Computed values

Q: What does r2SCAN+rVV10 with HSE06 band edges give for SnS2 on PbBi2Te4 (remark: this method failed a lab check: barrier for holes)?
A: The VBO (PbBi2Te4 − SnS2) is 1.63 eV.

Q: What does r2SCAN+rVV10 with HSE06 band edges give for CuPd(110) on BaO-ended BaZrO3(001) (cubic perovskite structure)?
A: The n-type Schottky barrier height is 2.13 eV.

Task: estimate the r2SCAN+rVV10 result for bcc W (111) covered by As (0001).
Answer: work of separation per unit area 3.25 J/m², smallest cross-interface atomic separation 2.55 Å and work function difference (As minus W) 0.428 eV

Task: estimate the r2SCAN+rVV10 result for InP (110) covered by ZnWO4 (110).
Answer: work of separation per unit area 0.705 J/m², smallest cross-interface atomic separation 1.66 Å and interface dipole (ID) 0.952 eV

Task: estimate the r2SCAN+rVV10 with HSE06 band edges result for RhF3 (0001) covered by CuAl2 (110) (remark: this method failed a lab check: a barrier's change between two metals on one substrate).
Answer: n-type Schottky barrier height 1.31 eV and p-type Schottky barrier height 1.89 eV

Task: estimate the r2SCAN+rVV10 result for P3121 BiPO4(10-10) on I-42d CuGaS2(101).
Answer: smallest cross-interface atomic separation 1.85 Å

Q: What does r2SCAN+rVV10 give for P42/nmc Zn3P2(001) on Amm2 BaTiO3(100)?
A: The work of separation per unit area is 0.947 J/m², the smallest cross-interface atomic separation is 1.94 Å and the interface dipole (ID) is 2.37 eV.

Task: estimate the r2SCAN+rVV10 result for Sb (0001)/1L-BiOI.
Answer: energy per unit area to separate the interface into unrelaxed slabs 0.212 J/m², interfacial spacing 3.64 Å, WF of the contact 4.30 eV and vacuum level shift on adding the 2D layer 0.197 eV

Task: estimate the r2SCAN+rVV10 result for P-3m1 Ta2C(0001) on F-43m CdTe(110).
Answer: smallest cross-interface atomic separation 2.76 Å and interface dipole (ID) 0.959 eV

Task: estimate the HSE06 + spin-orbit coupling result for the junction between In0.4375Al0.25Ga0.3125P and In0.25Ga0.75As0.0625P0.9375, pseudomorphic on AlAs(001).
Answer: VBO (In0.4375Al0.25Ga0.3125P − In0.25Ga0.75As0.0625P0.9375) -0.250 eV and calculated bandgap of In0.25Ga0.75As0.0625P0.9375 1.89 eV

Task: estimate the r2SCAN+rVV10 result for Sb (0001) covered by Sn (100), fit 2.
Answer: work of separation per unit area 0.536 J/m², smallest cross-interface atomic separation 3.09 Å and work function difference (Sn minus Sb) -0.101 eV

Task: estimate the r2SCAN+rVV10 result for P63/mmc C(0001) on Fm-3m K2O(111) (remark: this method failed a lab check: work of separation).
Answer: work of separation per unit area 0.364 J/m²

Q: What does r2SCAN+rVV10 with HSE06 band edges give for Na4OI2 (001) covered by TiSe2 (0001) (remark: this method failed a lab check: a barrier's change between two metals on one substrate)?
A: The n-type Schottky barrier height is 2.93 eV and the p-type Schottky barrier height is 0.791 eV.

In the lab, Ru on Ge shows a Schottky barrier for electrons of 0.38 eV (300 K, n-type, highest reported value).
Task: estimate the r2SCAN with HSE06 band edges result for the interface between Ru and Ge (110).
Answer: n-type Schottky barrier height 0.383 eV and p-type Schottky barrier height 0.270 eV

Q: What does r2SCAN+rVV10 with HSE06 band edges give for Cmcm Ta3N5(110) on P63/mmc MoSe2(0001)?
A: The VBO (Ta3N5 − MoSe2) is -0.492 eV and the CBO (Ta3N5 − MoSe2) is 0.342 eV.

Task: estimate the r2SCAN+rVV10 result for MgF2 (110) covered by HfS3 (001).
Answer: work of separation per unit area 0.213 J/m², smallest cross-interface atomic separation 2.91 Å and interface dipole (ID) -0.0110 eV